Calculated properties

formula	symmetry	case	functional	remark	result
Li2 S1 Se2 Te1 Tl2	P1	-	HSEsol	-	calculated band-gap energy 1.56 eV
Cs4H4TeS3	Cm	-	r²SCAN	-	lowest optical-branch frequency at the BZ center (negative for an imaginary mode) 21.99 cm⁻¹
As1 Ca1 N1	P2_1/m	-	r²SCAN	without LO-TO splitting	maximum zone-center phonon frequency (no LO-TO splitting) 768 cm⁻¹
Pt1 S6 Sn1 Ti1	R3	-	SCAN+rVV10	-	atomic volume 20.8 Å³ per atom
YScNb2O8	I-4	-	GGA-PBEsol	-	calculated band-gap energy 3.50 eV
Ge1 O8 Si2 Ti1	Immm	biaxially strained by +1.6% in the (001) plane	WC	-	calculated minimum direct band gap 1.588 eV
Ag2 Cu1 O6 Pd3	P2/m	-	SevenNet-0 (machine-learned potential)	-	compression modulus 124 GPa
Au4 Hf1	I4/m	-	HSE	-	atomic volume 17.8 Å³ per atom